With DD-RSH-CAM, we obtain for Se on As's site in zinc-blende AlAs (space group F-43m) (remark: this charge state isn't settled) a Se–Al nearest-neighbour bond length for charge +1 of 2.54 Å and an off-centre displacement of the Se atom at charge +1 of 0.01 Å.